DFT results

We ran r2SCAN with HSE06 band edges on CoSi₂ deposited on Si (110), with interfacial B (remark: this method failed its lab check) and found that its n-type Schottky barrier height is 0.93 eV and its p-type Schottky barrier height is 0.18 eV.